With hybrid DFT (HSE06), we obtain for monoclinic ScAg8Zn2 (No. 12) a calculated energy band gap of 0.0 eV. With DFT (PBEsol), we obtain for tetragonal NaCuAgPS4 (No. 82) a bulk modulus of 57 GPa. With DFT (PBEsol), we obtain for orthorhombic TiCo3Al2 (No. 65) a D(E) averaged from about 0.4 eV below to about 0.4 eV above EF of 0.585 states/eV per atom, a spin polarization P close to the Fermi level of 19.31 %, a Voigt–Reuss–Hill shear modulus of 87.32 GPa, an aggregate Young's modulus Y (VRH) of 226.7 GPa, a maximum local spin moment of 0.352 μB and a ν (Hill average) of 0.298. Calculations on O_C (site 4 of 6) in trigonal Ti2Ta2AlC3 (No. 156) (16.7% O) with TASK yield a D(E) averaged from about 0.4 eV below to about 0.4 eV above EF of 0.306 states/eV per atom. Calculations on a (100)-oriented tetragonal YAu2Ga2 surface (No. 139) (4.0 Å film) with DFT (PBEsol) yield a D(E) averaged from about 0.2 eV below to about 0.2 eV above EF of 0.637 states/eV per atom. With DFT (r2SCAN), we obtain for a neutral Sb-on-As antisite (site 3 of 3) in In4Ga2As3Sb3 (Pm) (24-atom cell, from the pure elements) a formation energy of 0.3 eV. Calculations on a (110)-oriented tetragonal WIr2Al surface (No. 123) (4.0 Å film) with r²SCAN+SOC yield a D(E) averaged from about 0.2 eV below to about 0.2 eV above EF of 0.832 states/eV per atom. With DFT (PBEsol), we obtain for the (110) surface of wolframite-type ScTaO4 (P2/c) (7.3 Å film) a valence band maximum below the vacuum level of 6.8 eV. Calculations on V_Pt[0] (6-fold site) in trigonal ordered Sr0.5Ca0.5Pt4B (No. 162) (36-atom cell) with HSEsol yield a D(E) averaged from about 0.4 eV below to about 0.4 eV above EF of 0.372 states/eV per atom. Calculations on the (010) face of orthorhombic Mg2GeO4 (magnesium orthogermanate) (No. 55) (9.0 Å film) with DFT (LDA) yield a valence band maximum below the vacuum level of 6.6 eV. Calculations on Ga_Mg in ilmenite-type magnesium metasilicate (1 in 14) with DFT (r2SCAN) (remark: doubtful: the cell isn't fully relaxed) yield a calculated maximum gap around the Fermi energy of 4.161 eV and a calculated occupied-unoccupied gap of 1.079 eV. In experiments on undoped MgSiO3 (enstatite, Pbca), the band gap is 8.8 eV (300 K, normal-incidence specular reflectance). Calculations on a neutral Mg-on-Y antisite (12-fold site) in MgYSn2 (I-42m) (32-atom cell, from the pure elements) with DFT (r2SCAN) yield a formation energy of 2.4 eV. Calculations on a (100)-oriented orthorhombic Sc2Pt5Zn surface (No. 55) (13.9 Å film) with DFT (r2SCAN) yield a D(E) averaged from about 0.2 eV below to about 0.2 eV above EF of 0.285 states/eV per atom. Calculations on a (100)-oriented monoclinic PtNi6Zn2 surface (No. 12) (15.1 Å film) with hybrid DFT (HSE06) yield a calculated energy band gap of 0.0 eV. With r²SCAN+rVV10, we obtain for a 2D form of monoclinic TiMo2S6 (No. 8) (1 layer) a calculated energy band gap of 0.3 eV. Calculations on monoclinic Sc3Au2Al2Zn2 (No. 8) with DFT (PBEsol) yield a formation energy per atom of -0.6 eV/atom. With SOGGA, we obtain for a vanadium substitutional on zirconium in tetragonal ZrPdAg (No. 129) (1 in 8) a ΔE_sub of 1.1 eV. With Stillinger-Weber (force field), we obtain for monoclinic ordered Hg0.4Zn0.6Se0.2S0.4Te0.4 (No. 8) a transverse acoustic velocity vT in polycrystalline form of 2.031 km/s and a Debye temperature from elastic constants of 229.6 K. Calculations on a neutral Ru vacancy in Ru4Ir5 (I4/mmm) (27-atom cell) with r²SCAN+SOC yield a D(E) averaged from about 0.4 eV below to about 0.4 eV above EF of 0.972 states/eV per atom. With DFT (r2SCAN), we obtain for a (10-10)-oriented rhombohedral RhCu5 surface (No. 155) (6.4 Å film) an average nearest-neighbor distance ⟨dNN⟩ of 2.461 Å, an extent of the slab's atomic coordinates along the surface normal of 5.059 Å and a shortest interatomic distance of 2.423 Å. Calculations on Sn_In in tetragonal Nb3In (No. 123) (1 in 8) with optB88-vdW (remark: doubtful: it includes the strain energy of another functional's geometry) yield a ΔE_sub of 0.0 eV. With DFT (r2SCAN), we obtain for a (11-20)-oriented rhombohedral Co3NiCu3 surface (No. 160) (6.2 Å film) a surface energy of 2.2 J m-2. Calculations on a (010)-oriented monoclinic Sr3In4Ga2 surface (No. 12) (4.9 Å film) with DFT (PBEsol) yield a surface energy of 0.8 J m-2. Calculations on a (001)-oriented tetragonal Y5AuTe4 surface (No. 87) (12.1 Å film) with PET-OMAD-S (machine-learned potential) yield a surface energy of 0.5 J m-2.